derived from displacements and Berry phases for the dielectric response (r2SCAN+U) run on V₃Sr₂O₉ (Cc) finished: average frequency of the IR-active modes = 131 cm⁻¹
DFT-r2SCAN run on ordered Mg₀.₈Cd₀.₂S (I4̄m2) finished: formation energy per atom = -1.48 eV/atom
DFT-r2SCAN run on InZr₂N MAX phase finished: phonon-limited electrical resistivity at 300 K in the lowest-resistivity direction = 29.59 uOhm cm
DFT-r2SCAN run on (111) W₂Zr surface (Fd3̄m) finished: surface energy σ = 3.25 J m⁻²
r2SCAN, with independent particles run on In₈IrLi₂ (P4/mmm) finished: film extinction coefficient at 193 nm = 1.84, optical constant n of the film at a wavelength of 193 nm = 0.66
Slack's formula on r2SCAN's elastic constants run on TiAl₄O₈ (C2/m) finished: κ_lat at 300 K from Slack's equation = 20.0 W m⁻¹ K⁻¹
r2SCAN with independent particles and HSE06's gap, at long wavelengths run on Ruddlesden-Popper dibarium stannate, gap: HSE06, wavelength: 470, thickness: 500 finished: long-wavelength refractive index (IPA) = 1.941, independent-particle birefringence Δn in the long-wavelength limit = 0.035
the Boltzmann equation for a metal (on r2SCAN's electron-phonon coupling, with PBEsol's spin-orbit correction) run on Ti2Sn3Si (Pmma) finished: r2SCAN electron mean free path at 300 K, including any spin-orbit correction = 8.9 nm, ρ_ph(300 K) from r2SCAN with any SOC correction = 39.60 uOhm cm, ρ(300 K) for 8 nm × 8 nm wire (r2SCAN, SOC-corrected where applicable) = 48.4 uOhm cm, electron Drude lifetime τ_D at T = 300 K from r2SCAN, with spin–orbit correction if any = 21.9 fs, electrical resistivity anisotropy ratio (max/min) = 4.43, phonon-limited electrical resistivity at 300 K in the lowest-resistivity direction = 27.22 uOhm cm
a photodiode's simulation (drift-diffusion, with HSE06's gap and AMSET on r2SCAN's bands) run on Sn₄SiS₆ (Cc) finished: photodiode f_3dB = 7.14 GHz, bandwidth-efficiency product = 7.14 GHz, saturation photocurrent per unit area = 1502.8 A/cm²
DFT-PBEsol run on BiZrSc (I4/mmm) finished: theoretical band gap = 0.00 eV
phonons alone in PBEsol, at 300 K run on Zr3Al3C (Fd-3m) finished: electron λ_mfp(300 K) = 1.8 nm
DFT-r2SCAN run on PtY₃O (Cmcm) finished: formation energy per atom = -1.83 eV/atom